[HSE06 on r2SCAN geometries] InGaZnO4 with an amorphous structure, O atom (bonded to 1 Ga and 2 Zn; 2.90 Å from the defect) at an O vacancy holding one H (charge -1; as H on metal; the missing O was bonded to 2 Ga and 1 Zn; nearest metals Zn at 1.6 Å, Ga at 1.8 Å, Ga at 1.9 Å, Zn at 3.2 Å and In at 3.3 Å) (remark: such values missed their lab check; a learned potential made the glass; it may ionize in a larger cell; metals trap two of the electrons, and in HSE06 such forms are almost never as stable as charge +1): ¹⁷O quadrupolar coupling constant C_Q = 3.98 MHz
[LAK on r2SCAN geometries] amorphous In-Ga-O with In:Ga = 1:1, O atom (bonded to 3 In and 1 Ga at 1.86 to 2.31 Å), quenched, defect-free, sample ID 3 (remark: such values missed their lab check; a learned potential made the glass): ¹⁷O quadrupolar coupling constant C_Q = -1.79 MHz
[DFT-r2SCAN] a-InGaZnO (In:Ga:Zn = 2:3:1), O atom (bonded to 1 In, 1 Ga and 1 Zn; 3.28 Å from the defect) at an O vacancy holding one H (charge -1; as H on metal; the missing O was bonded to 1 In, 2 Ga and 1 Zn; nearest metals Zn at 1.5 Å, Ga at 1.8 Å, Ga at 2.1 Å, Zn at 2.6 Å and In at 3.6 Å) (remark: such values missed their lab check; a learned potential made the glass; metals trap two of the electrons, and in HSE06 such forms are almost never as stable as charge +1): ¹⁷O quadrupolar coupling constant C_Q = 5.56 MHz, η_Q = 0.39
[HSE06 on r2SCAN geometries] amorphous In-Zn-O with In:Zn = 2:1, O atom (bonded to 3 In and 1 Zn; 3.63 Å from the defect) at interstitial H (charge +1; as a hydroxyl; nearest metals Zn at 2.3 Å, In at 2.6 Å, In at 2.7 Å, In at 2.8 Å and In at 2.8 Å) (remark: such values missed their lab check; a learned potential made the glass): ¹⁷O quadrupolar coupling constant C_Q = 4.05 MHz
[DFT-r2SCAN] a-InGaZnO (In:Ga:Zn = 1:1:2), O atom (bonded to 3 In and 1 Zn; 3.53 Å from the defect) at an O vacancy holding one H (charge +1; as H on metal; the missing O was bonded to 1 In, 1 Ga and 2 Zn; nearest metals Zn at 2.0 Å, Zn at 2.0 Å, In at 2.2 Å, Ga at 2.5 Å and Zn at 3.4 Å) (remark: such values missed their lab check; a learned potential made the glass): ¹⁷O quadrupolar coupling constant C_Q = -1.73 MHz, η_Q = 0.26
[LAK on r2SCAN geometries] amorphous In-Zn-O with In:Zn = 1:1, O atom (bonded to 3 In and 1 Zn; 3.63 Å from the defect) at an O vacancy (charge 0; the missing O was bonded to 4 In; nearest metals In at 1.7 Å, In at 2.2 Å, In at 2.3 Å, In at 2.6 Å and Zn at 3.1 Å) (remark: such values missed their lab check; a learned potential made the glass; includes a lasting rearrangement of the glass): ¹⁷O quadrupolar coupling constant C_Q = 2.19 MHz
[DFT-r2SCAN] amorphous In-Ga-Zn oxide (In:Ga:Zn = 2:2:1), O atom (bonded to 1 In, 1 Ga and 1 Zn; to 2 In, 1 Ga and 1 Zn without the defect; 3.72 Å from the defect) at interstitial H (charge -1; as a hydroxyl; nearest metals Zn at 2.5 Å, Ga at 2.5 Å, In at 2.7 Å, Ga at 2.8 Å and Ga at 2.8 Å) (remark: such values missed their lab check; a learned potential made the glass; metals trap two of the electrons, and in HSE06 such forms are almost never as stable as charge +1): ¹⁷O quadrupolar coupling constant C_Q = 5.22 MHz, η_Q = 0.24
[r2SCAN with semicore states] a-InGaZnO (In:Ga:Zn = 1:1:4), O atom (bonded to 1 Ga and 3 Zn at 1.80 to 2.36 Å), quenched, defect-free, sample ID 1 (remark: such values missed their lab check; a learned potential made the glass): ¹⁷O quadrupolar coupling constant C_Q = -3.57 MHz
[LAK on r2SCAN geometries] amorphous Ga-Zn-O with Ga:Zn = 1:5, O atom (of a hydroxyl; neighbours Ga at 1.89 Å (which has 4 O), Zn at 1.96 Å (4 O); H at 0.988 Å; 0.99 Å from the defect) at interstitial H (charge +1; as a hydroxyl; nearest metals Ga at 2.3 Å, Zn at 2.6 Å, Ga at 2.7 Å, Zn at 2.9 Å and Zn at 3.1 Å) (remark: such values missed their lab check; a learned potential made the glass): ¹⁷O quadrupolar coupling constant C_Q = -5.79 MHz, η_Q = 0.76
[HSE06 on r2SCAN geometries] a-InGaZnO (In:Ga:Zn = 1:3:2), O atom (bonded to 1 In and 2 Ga at 1.85 to 2.13 Å), quenched, defect-free, sample ID 7 (remark: such values missed their lab check; a learned potential made the glass): ¹⁷O quadrupolar coupling constant C_Q = 5.77 MHz
[HSE06 on r2SCAN geometries] In2O3 with an amorphous structure, O atom (of a hydroxyl; neighbours In at 2.20 Å (which has 4 O), In at 2.50 Å (6 O), In at 2.52 Å (6 O); H at 0.993 Å; 0.99 Å from the defect) at interstitial H (charge -1; as a hydroxyl; nearest metals In at 2.3 Å, In at 2.6 Å, In at 2.7 Å, In at 2.8 Å and In at 3.0 Å) (remark: such values missed their lab check; a learned potential made the glass; it may ionize in a larger cell; metals trap two of the electrons, and in HSE06 such forms are almost never as stable as charge +1; includes a lasting rearrangement of the glass; the sign means little, as η is near 1): ¹⁷O quadrupolar coupling constant C_Q = 4.64 MHz, η_Q = 0.69
[LAK on r2SCAN geometries] a-InGaZnO (In:Ga:Zn = 1:2:1), O atom (bonded to 2 In and 2 Zn; 3.03 Å from the defect) at an O vacancy holding one H (charge -1; as H on metal; the missing O was bonded to 3 In and 1 Ga; nearest metals Ga at 2.3 Å, In at 2.3 Å, In at 2.4 Å, In at 2.5 Å and Zn at 3.1 Å) (remark: such values missed their lab check; a learned potential made the glass; it may ionize in a larger cell; metals trap two of the electrons, and in HSE06 such forms are almost never as stable as charge +1; includes a lasting rearrangement of the glass): ¹⁷O quadrupolar coupling constant C_Q = 1.98 MHz
[LAK on r2SCAN geometries] a-InGaZnO (In:Ga:Zn = 1:3:6), O atom (bonded to 2 Ga and 2 Zn; 3.52 Å from the defect) at interstitial H (charge -1; as a hydroxyl; nearest metals Zn at 2.5 Å, Zn at 2.6 Å, Zn at 2.7 Å, Ga at 2.8 Å and Ga at 2.8 Å) (remark: such values missed their lab check; a learned potential made the glass; metals trap two of the electrons, and in HSE06 such forms are almost never as stable as charge +1): ¹⁷O quadrupolar coupling constant C_Q = 2.75 MHz
[LAK on r2SCAN geometries] a-InGaZnO (In:Ga:Zn = 3:1:2), O atom (bonded to 3 In and 1 Zn; to 2 In and 1 Zn without the defect; 2.83 Å from the defect) at interstitial H (charge +1; as a hydroxyl; nearest metals Zn at 2.2 Å, Ga at 2.5 Å, Ga at 2.8 Å, Zn at 2.8 Å and In at 3.0 Å) (remark: such values missed their lab check; a learned potential made the glass): ¹⁷O quadrupolar coupling constant C_Q = -2.95 MHz
[HSE06 on r2SCAN geometries] amorphous In-Ga-Zn oxide (In:Ga:Zn = 4:2:3), O atom (bonded to 3 In and 1 Zn; 3.10 Å from the defect) at interstitial H (charge -1; as H on metal; nearest metals In at 1.9 Å, In at 1.9 Å, Zn at 3.5 Å, Zn at 3.5 Å and In at 3.6 Å) (remark: such values missed their lab check; a learned potential made the glass; usually not the lowest form at this charge; includes a lasting rearrangement of the glass): ¹⁷O quadrupolar coupling constant C_Q = -1.75 MHz
[HSE06 on r2SCAN geometries] amorphous In-Zn-O with In:Zn = 1:2, O atom (bonded to 2 In and 1 Zn; 2.57 Å from the defect) at an O vacancy (charge 0; the missing O was bonded to 3 In and 1 Zn; nearest metals In at 1.2 Å, Zn at 2.1 Å, In at 2.3 Å, In at 3.1 Å and In at 3.2 Å) (remark: such values missed their lab check; a learned potential made the glass; the structure isn't a minimum in HSE06; the sign means little, as η is near 1): ¹⁷O quadrupolar coupling constant C_Q = 4.18 MHz
[DFT-r2SCAN] amorphous In-Ga oxide (In:Ga = 3:1), O atom (bonded to 4 In; 3.48 Å from the defect) at interstitial H (charge -1; as H on metal; nearest metals In at 1.8 Å, In at 2.0 Å, Ga at 3.3 Å, Ga at 3.4 Å and Ga at 3.5 Å) (remark: such values missed their lab check; a learned potential made the glass; usually not the lowest form at this charge; includes a lasting rearrangement of the glass): ¹⁷O quadrupolar coupling constant C_Q = 2.45 MHz, η_Q = 0.84
[DFT-r2SCAN] amorphous Ga-Zn-O with Ga:Zn = 1:1, O atom (neighbours Ga at 1.89 Å (which has 4 O), Ga at 1.90 Å (5 O), Ga at 1.99 Å (4 O); 3.97 Å from the defect) at an O vacancy holding one H (charge +1; as H on metal; the missing O was bonded to 2 Ga and 1 Zn; nearest metals Zn at 1.9 Å, Ga at 2.1 Å, Ga at 2.2 Å, Ga at 3.2 Å and Zn at 3.2 Å) (remark: such values missed their lab check; a learned potential made the glass): ¹⁷O quadrupolar coupling constant C_Q = 4.67 MHz, η_Q = 0.40
[DFT-r2SCAN] amorphous Ga-Zn-O with Ga:Zn = 5:1, O atom (bonded to 3 Ga and 1 Zn; 1.98 Å from the defect) at an O vacancy holding one H (charge +1; as H on metal; the missing O was bonded to 3 Ga; nearest metals Ga at 1.8 Å, Ga at 2.0 Å, Ga at 2.0 Å, Zn at 3.2 Å and Ga at 3.4 Å) (remark: such values missed their lab check; a learned potential made the glass; includes a lasting rearrangement of the glass): ¹⁷O quadrupolar coupling constant C_Q = 2.03 MHz, η_Q = 0.76
[DFT-r2SCAN] a-InGaZnO (In:Ga:Zn = 2:1:1), O atom (bonded to 3 In; 3.08 Å from the defect) at interstitial H (charge -1; as a hydroxyl; nearest metals Zn at 2.5 Å, Zn at 2.6 Å, Ga at 2.7 Å, In at 2.8 Å and Ga at 3.0 Å) (remark: such values missed their lab check; a learned potential made the glass; the structure isn't a minimum in HSE06; metals trap two of the electrons, and in HSE06 such forms are almost never as stable as charge +1; includes a lasting rearrangement of the glass; the sign means little, as η is near 1): ¹⁷O quadrupolar coupling constant C_Q = -4.01 MHz, η_Q = 0.99